Rb2VMnF6 (Fm-3m), neutral rubidium vacancy (Vac_Rb), 30-atom host supercell by r2SCAN -> mean outward shift of the defect site's first shell of neighbours 0.046 Å, largest shift of a host atom 0.084 Å
ordered SnSe0.25Te0.75 (P2/c), neutral tellurium-on-selenium antisite (Te_Se), 32-atom host supercell by r2SCAN -> mean outward shift of the defect site's first shell of neighbours 0.097 Å
MgZn5O6 (P2), neutral zinc vacancy (V_Zn) (site 3 of 3), 24-atom host supercell by r2SCAN -> mean outward shift of the defect site's first shell of neighbours 0.260 Å, largest shift of a host atom 0.274 Å
MnNi2Zn (Fm-3m), neutral nickel-on-manganese antisite (Ni_Mn), 32-atom host supercell by r2SCAN -> mean outward shift of the defect site's first shell of neighbours -0.038 Å, largest shift of a host atom 0.038 Å
BeZn3S4 (P-43m), neutral sulfur vacancy (V_S), 32-atom host supercell by r2SCAN -> mean outward shift of the defect site's first shell of neighbours -0.219 Å, largest shift of a host atom 0.510 Å
Sc2AuAl3 (R-3m), neutral gold-on-scandium antisite (Au_Sc), 24-atom host supercell by r2SCAN -> mean outward shift of the defect site's first shell of neighbours 0.004 Å, largest shift of a host atom 0.188 Å
TaSn2SSe5 (P3m1), neutral sulfur-on-selenium antisite (S_Se) (site 2 of 5), 36-atom host supercell by r2SCAN+D3(BJ) -> mean outward shift of the defect site's first shell of neighbours -0.021 Å, largest shift of a host atom 0.026 Å
MgLaSn6 (P4/mmm), neutral lanthanum vacancy (V_La), 32-atom host supercell by r2SCAN -> mean outward shift of the defect site's first shell of neighbours -0.121 Å, largest shift of a host atom 0.146 Å
Hf4MnFe3 (P4/mmm), neutral hafnium vacancy (V_Hf) (next to 4 Fe and 4 Mn), 32-atom host supercell by PBEsol -> mean outward shift of the defect site's first shell of neighbours 0.018 Å, largest shift of a host atom 0.201 Å
Hf4FeIr3 (I4/mmm), neutral iridium-on-hafnium antisite (Ir_Hf), 32-atom host supercell by r2SCAN -> mean outward shift of the defect site's first shell of neighbours -0.008 Å, largest shift of a host atom 0.278 Å
In3GaAl4N8 (P-4), neutral gallium-on-indium antisite (Ga_In) (site 2 of 2), 32-atom host supercell by r2SCAN -> mean outward shift of the defect site's first shell of neighbours -0.142 Å, largest shift of a host atom 0.144 Å
SnGe8Si3 (Cm), neutral germanium-on-silicon antisite (Ge_Si) (next to 3 Ge and 1 Si), 24-atom host supercell by r2SCAN -> mean outward shift of the defect site's first shell of neighbours 0.034 Å, largest shift of a host atom 0.043 Å